DFT results

Ta3Nb2VAs3P3 [C2], +1.5% uniaxial strain along [001] by r²SCAN → calculated bandgap energy 0.00 eV
Ba2SnTiO6 [Fm-3m, cubic], -4.5% axial strain in the [110] direction by rigid-ion Morse (force field) → average volume per atom 13.1 Å3/atom
RbCrSe2O8 [P-3, trigonal], in the RbCrS2O8 lattice by r²SCAN → calculated bandgap energy 2.93 eV
C10H10Br2N2Pd [C2/m, monoclinic] by revM06 → calculated minimum vertical band gap 5.555 eV
ZrRhGa [P-62m] by vdW-DF-C09 → average DOS within approximately ±0.2 eV of the Fermi level 0.591 states/eV per atom
ordered In0.2Al0.8P0.2Sb0.8 [I-4, tetragonal], pressurized to 1 GPa by HSE06 → ΔV/V -1.618 %
TiIrCoCu [Pmmm, orthorhombic] by PBEsol → formation enthalpy -0.40 eV atom⁻¹
Lu2ScAlO6 [C2/m, monoclinic] by HSE06 → electron band mass 0.54 m0
MgTiF6 [P-31c], -1.5% uniaxial strain along [0001] by HSE06 → average lateral strain 0.266 %
MnPt3Ni4 [P4/mmm, tetragonal], +1% biaxial strain parallel to (001), zero out-of-plane strain by PET-OMat-S (machine-learned potential) (remark: not the ground state) → total energy per atom referenced to zero strain 3.488 meV/atom, mean biaxial stress (tension positive) 4.203 GPa
Y6IrO12 [R-3], +4.5% uniaxial strain along [0001] by LAK → largest on-site spin moment 1.811 Bohr magnetons
CrS [P63/mmc] by HSE06 (remark: not the ground state) → average DOS within approximately ±0.2 eV of the Fermi level 0.304 states/eV per atom, spin polarization near the Fermi level 20.99 %, largest on-site spin moment 3.259 Bohr magnetons [expt.: CrS (C2/c): ordered moment 3.4 μB (for Cr, 77 K)]
CdGeS2 [P4/mmm] by PET-OMat-S (machine-learned potential) → B_0 67 GPa
SrSnZr2O6 [R3, rhombohedral] by v2-sregTM → calculated minimum vertical band gap 3.092 eV
C4H4N8O2 [P2_1/c, monoclinic] by MGGAC → calculated bandgap energy 2.64 eV
ZrWCr4 [Pmma, orthorhombic] by PET-OMat-S (machine-learned potential) → formation enthalpy 0.01 eV atom⁻¹
ordered In0.6Ga0.4As0.2Sb0.8 [R3m, rhombohedral], +1% biaxial strain parallel to (0001), zero out-of-plane strain by PBEsol → average DOS within approximately ±0.2 eV of the Fermi level 0.048 states/eV per atom, total energy per atom referenced to zero strain 2.032 meV/atom, mean biaxial stress (tension positive) 1.085 GPa
PtCoCu2Al6 [P3m1] by LDA → average DOS within approximately ±0.2 eV of the Fermi level 0.234 states/eV per atom
HfPdNiAl [P6_3mc, hexagonal] by LDA (VWN) → average DOS within approximately ±0.2 eV of the Fermi level 0.599 states/eV per atom
SrZn4Sb4 [I4/m] by PET-OMAD-S (machine-learned potential) → average volume per atom 22.8 Å3/atom
AgCuSeO4 [I-4, tetragonal], in the AgCuSO4 lattice by mBEEF → calculated bandgap energy 0.00 eV
C10Cl4N4S4 [P2_1/c, monoclinic] by r²SCAN (remark: doubtful: it includes the strain energy of another functional's geometry) → formation enthalpy 0.09 eV atom⁻¹
Kr [Fm-3m, cubic], pressurized to 3 GPa by CHGNet 0.3.0+D3(BJ) (machine-learned potential) → average volume per atom 29.7 Å3/atom
Rb3CoH6 [Fm-3m, cubic] by SevenNet-l3i5 (machine-learned potential) (remark: without LO-TO splitting) → highest optical phonon frequency at Γ 1437 cm⁻¹